DFT results

At the r²SCAN level, NiCu₂ [Cmcm] shows a colour parameter L* of 83, a CIELAB red-green coordinate a* of 0.00, a CIELAB yellow-blue coordinate b* of 3 and a chroma in the CIE L*a*b* colour space of 3.

At the r2SCAN+rVV10 level, InSnSb₂ [R3̄m] shows a colour parameter L* of 91, a CIELAB red-green coordinate a* of -1, a CIELAB yellow-blue coordinate b* of -1 and a chroma in the CIE L*a*b* colour space of 1.

At the r²SCAN level, MoAlB MAB phase shows a colour parameter L* of 73, a CIELAB red-green coordinate a* of -1, a CIELAB yellow-blue coordinate b* of -5 and a chroma in the CIE L*a*b* colour space of 5.

At the r²SCAN level, MgTiIrPt [F4̄3m] shows a colour parameter L* of 74, a CIELAB red-green coordinate a* of 4, a CIELAB yellow-blue coordinate b* of -1 and a chroma in the CIE L*a*b* colour space of 4.

At the r2SCAN+rVV10 level, PdIn₆Bi₂ [P6̄2m] shows a colour parameter L* of 91, a CIELAB red-green coordinate a* of -2, a CIELAB yellow-blue coordinate b* of 1 and a chroma in the CIE L*a*b* colour space of 2.

According to r²SCAN, Cu7As [Fm-3m] has a colour parameter L* of 88, a CIELAB red-green coordinate a* of 1, a CIELAB yellow-blue coordinate b* of 5 and a chroma in the CIE L*a*b* colour space of 5.

At the r²SCAN level, Th₂PtP₂ [P6₃/mmc] shows a colour parameter L* of 69, a CIELAB red-green coordinate a* of 7, a CIELAB yellow-blue coordinate b* of 8 and a chroma in the CIE L*a*b* colour space of 10.

According to r²SCAN, VMo₃P₂ [Immm] has a colour parameter L* of 80, a CIELAB red-green coordinate a* of 0.00, a CIELAB yellow-blue coordinate b* of 2 and a chroma in the CIE L*a*b* colour space of 2.